First-principles data

When a F vacancy defect in rhombohedral dysprosium oxyfluoride (under the most favorable growth conditions for the defect) is calculated with r2SCAN with HSE06 band edges (remark: further charges may be stable), the defect formation energy ΔH_D,q (q = 0, E_F = E_V) is 0.61 eV.
When a Mn substitutional on Zn in tetragonal Cs3ZnH5 [I4/mcm] (μ_i fixed by the host's decomposition phases) is calculated with r2SCAN with HSE06 band edges, the defect formation energy ΔH_D,q (q = +2, E_F = E_V) is 0.81 eV, the defect formation energy ΔH_D,q (q = +1, E_F = E_V) is 0.04 eV and the defect formation energy ΔH_D,q (q = 0, E_F = E_V) is 0.34 eV.
We ran r2SCAN with HSE06 band edges on a N substitutional on O in spinel magnesium orthosilicate (under the most favorable growth conditions for the defect) and found that its defect formation energy ΔH_D,q (q = 0, E_F = E_V) is 2.71 eV and its defect formation energy ΔH_D,q (q = -1, E_F = E_V) is 6.19 eV.
When the Ba self-interstitial in monoclinic BaIn2O4 [P2_1/m] (under the most favorable growth conditions for the defect) is calculated with r2SCAN with HSE06 band edges (remark: further charges may be stable), the defect formation energy ΔH_D,q (q = +2, E_F = E_V) is -3.20 eV, the defect formation energy ΔH_D,q (q = +1, E_F = E_V) is 0.38 eV and the defect formation energy ΔH_D,q (q = 0, E_F = E_V) is 4.06 eV.
When a Pb substitutional on Bi in orthorhombic BiMg2O2(PO4) [Pnma] (under the most favorable growth conditions for the defect) is calculated with r2SCAN with HSE06 band edges, the defect formation energy ΔH_D,q (q = +1, E_F = E_V) is 0.40 eV.
We ran r2SCAN with HSE06 band edges on the Mg self-interstitial in orthorhombic MgTe2O5 [Pbcn] (under the most favorable growth conditions for the defect) (remark: further charges may be stable) and found that its defect formation energy ΔH_D,q (q = +1, E_F = E_V) is 2.25 eV.
When a Ti substitutional on Nb in monoclinic aluminum niobate [C2/m] (under the most favorable growth conditions for the defect) is calculated with r2SCAN with HSE06 band edges, the defect formation energy ΔH_D,q (q = +2, E_F = E_V) is -0.22 eV, the defect formation energy ΔH_D,q (q = 0, E_F = E_V) is 1.91 eV and the defect formation energy ΔH_D,q (q = -1, E_F = E_V) is 3.24 eV.
We ran r2SCAN with HSE06 band edges on the Be self-interstitial in orthorhombic Zn2BeO3 [Imm2] (under the most favorable growth conditions for the defect) (remark: further charges may be stable) and found that its defect formation energy ΔH_D,q (q = +1, E_F = E_V) is 0.58 eV.
When the Sc self-interstitial in rhombohedral ScWN3 [R3c] (μ_i fixed by the host's decomposition phases) is calculated with r2SCAN with HSE06 band edges (remark: further charges may be stable), the defect formation energy ΔH_D,q (q = +3, E_F = E_V) is -2.60 eV, the defect formation energy ΔH_D,q (q = +2, E_F = E_V) is -0.46 eV and the defect formation energy ΔH_D,q (q = +1, E_F = E_V) is 1.25 eV.
We ran r2SCAN with HSE06 band edges on a C substitutional on O in trigonal InSiO3 [P-31m] (under the most favorable growth conditions for the defect) and found that its defect formation energy ΔH_D,q (q = +3, E_F = E_V) is 0.50 eV.
We ran r2SCAN with HSE06 band edges on a Sb substitutional on Sn in orthorhombic ZnSn2O5 [Cmcm] (under the most favorable growth conditions for the defect) and found that its defect formation energy ΔH_D,q (q = 0, E_F = E_V) is 0.32 eV.
When antisite K on the Cd sublattice in orthorhombic K2CdO2 [Pbcn] (under the most favorable growth conditions for the defect) is calculated with r2SCAN with HSE06 band edges (remark: further charges may be stable), the defect formation energy ΔH_D,q (q = 0, E_F = E_V) is 0.89 eV.
We ran r2SCAN with HSE06 band edges on a F substitutional on O in orthorhombic barium carbonate (BaCO3) [Pmmn] (crystallographic site 4e at (0.25, 0.55, 0.63), synthesis conditions most favoring the defect) (remark: further charges may be stable) and found that its defect formation energy ΔH_D,q (q = +1, E_F = E_V) is -1.06 eV.
When a vanadium substitutional on Mo in monoclinic BaMoO3(SeO3) [P2_1/c] (under the most favorable growth conditions for the defect) is calculated with r2SCAN with HSE06 band edges, the defect formation energy ΔH_D,q (q = +1, E_F = E_V) is -0.66 eV, the defect formation energy ΔH_D,q (q = 0, E_F = E_V) is 1.76 eV and the defect formation energy ΔH_D,q (q = -1, E_F = E_V) is 3.07 eV.
When a Mn substitutional on Zn in tetragonal Ag2ZnGeSe4 [I-4] (under the most favorable growth conditions for the defect) is calculated with r2SCAN with HSE06 band edges (remark: further charges may be stable), the defect formation energy ΔH_D,q (q = +2, E_F = E_V) is 0.75 eV, the defect formation energy ΔH_D,q (q = +1, E_F = E_V) is 0.26 eV and the defect formation energy ΔH_D,q (q = 0, E_F = E_V) is 0.00 eV.
When the O self-interstitial in tetragonal Bi2OS2 [P4/nmm] (under the most favorable growth conditions for the defect) is calculated with r2SCAN+rVV10 with HSE06 band edges, the defect formation energy ΔH_D,q (q = +4, E_F = E_V) is 0.18 eV and the defect formation energy ΔH_D,q (q = +3, E_F = E_V) is 0.82 eV.
When a Cl substitutional on O in α-vanadium pentoxide [Pmmn] (crystallographic site 4e at (0.25, 0.1, 0.49), synthesis conditions most favoring the defect) is calculated with r2SCAN+rVV10 with HSE06 band edges (remark: further charges may be stable), the defect formation energy ΔH_D,q (q = +1, E_F = E_V) is -1.03 eV.
When the K self-interstitial in antiperovskite K3OI (under the most favorable growth conditions for the defect) is calculated with r2SCAN+rVV10 with HSE06 band edges, the defect formation energy ΔH_D,q (q = +1, E_F = E_V) is -0.32 eV.
We ran r2SCAN with HSE06 band edges on Mn on Sn's site in Bi12SnO20 [I23] (in the growth that favours it most) and found that its defect formation energy ΔH_D,q (q = 0, E_F = E_V) is 0.12 eV.
When a Ca substitutional on La in cubic lanthanum oxide (Wyckoff 24d, x = 0.28, y = 0, z = 0.25, optimal growth conditions for forming this defect) is calculated with r2SCAN with HSE06 band edges (remark: further charges may be stable), the defect formation energy ΔH_D,q (q = +1, E_F = E_V) is 0.77 eV.
When an As substitutional on N in wurtzite gallium nitride [P6_3mc] (under the most favorable growth conditions for the defect) is calculated with r2SCAN with HSE06 band edges, the defect formation energy ΔH_D,q (q = 0, E_F = E_V) is 3.08 eV.
We ran r2SCAN with HSE06 band edges on a Gd substitutional on Y in monoclinic YCuSe2 [P2/m] (1a (0, 0, 0), allowed μ_i giving the lowest defect ΔH_f) and found that its defect formation energy ΔH_D,q (q = 0, E_F = E_V) is 0.03 eV.
We ran r2SCAN with HSE06 band edges on a B substitutional on O in c-indium oxide (under the most favorable growth conditions for the defect) (remark: further charges may be stable) and found that its defect formation energy ΔH_D,q (q = +2, E_F = E_V) is -2.58 eV, its defect formation energy ΔH_D,q (q = +1, E_F = E_V) is -0.08 eV and its defect formation energy ΔH_D,q (q = 0, E_F = E_V) is 2.49 eV.
We ran r2SCAN with HSE06 band edges on the O self-interstitial in cubic Mg6SnO8 [Fm-3m] (under the most favorable growth conditions for the defect) (remark: further charges may be stable; The perfect crystal gains by a distortion that a defect or a carrier set off in another calculation, so it is probably unstable at 0 K, and these numbers are for the undistorted form) and found that its defect formation energy ΔH_D,q (q = +2, E_F = E_V) is 1.32 eV.
When N on O's site in Na3OCl [Pm-3m] (in the growth that favours it most) is calculated with r2SCAN with HSE06 band edges, the defect formation energy ΔH_D,q (q = +1, E_F = E_V) is 1.30 eV.
When antisite Ba on the Hf sublattice in monoclinic Ba2Hf3O8 [C2/m] (4h position, fractional coordinates 0, 0.26, 0.5, optimal growth conditions for forming this defect) is calculated with r2SCAN with HSE06 band edges, the defect formation energy ΔH_D,q (q = -1, E_F = E_V) is 5.87 eV and the defect formation energy ΔH_D,q (q = -2, E_F = E_V) is 7.54 eV.
We ran r2SCAN+rVV10 with HSE06 band edges on a Se vacancy defect in monoclinic AgMg2InSe4 [Cm] (2a (0.41, 0, 0.78), allowed μ_i giving the lowest defect ΔH_f) (remark: further charges may be stable) and found that its defect formation energy ΔH_D,q (q = +1, E_F = E_V) is 1.32 eV.
When the Zn self-interstitial in ilmenite-type zinc metatitanate [R-3] (under the most favorable growth conditions for the defect) is calculated with r2SCAN with HSE06 band edges (remark: further charges may be stable), the defect formation energy ΔH_D,q (q = +1, E_F = E_V) is -0.79 eV.
We ran r2SCAN with HSE06 band edges on the Zn self-interstitial in cubic Zn4B6O13 [I-43m] (under the most favorable growth conditions for the defect) (remark: further charges may be stable) and found that its defect formation energy ΔH_D,q (q = +1, E_F = E_V) is -0.29 eV.
When Pb on Bi's site in Rb2Bi2(SeO3)3F2 [Cm] (site 2a at 0.71 0 0.18, in the growth that favours it most) is calculated with r2SCAN with HSE06 band edges, the defect formation energy ΔH_D,q (q = +1, E_F = E_V) is -0.35 eV and the defect formation energy ΔH_D,q (q = 0, E_F = E_V) is 0.58 eV.
When Tb on Ba's site in Ba2Si5N8 [Pmn21] (site 2a at 0 0.14 0.37, in the growth that favours it most) is calculated with r2SCAN with HSE06 band edges (remark: further charges may be stable), the defect formation energy ΔH_D,q (q = +1, E_F = E_V) is -1.59 eV.
When Zr on Hf's site in HfZrO4 [P21] (in the growth that favours it most) is calculated with r2SCAN with HSE06 band edges (remark: further charges may be stable), the defect formation energy ΔH_D,q (q = 0, E_F = E_V) is -0.01 eV.